Computed values

r2SCAN meta-GGA run on PrAg₅Zn (I4̄m2) finished: mass density = 9.17 g/cm^3, signed distance to the hull of all other phases (positive above) = 8 meV/atom, total DOS at the Fermi energy = 0.34 per eV per atom